Calculated properties

With DD-PBE0 on HSE06 geometries, we obtain for a Fe$_\text{Y}$ center in C-type Y$_2$O$_3$ (charge +1, spin 2, on the Y site with 6 O at a mean 2.28 Å, about Ci symmetry, nucleus: Y with 6 O at 2.25 to 2.43 Å, 3.48 Å from the atom with the most spin, mean of 2 alike) (remark: hardly checked against measurements for such a metal; the isotropic part lacks core polarization) an isotropic ⁸⁹Y hyperfine coupling a of -0.93 MHz and an axial ⁸⁹Y hyperfine coupling b (A∥ = a + 2b) of -0.15 MHz.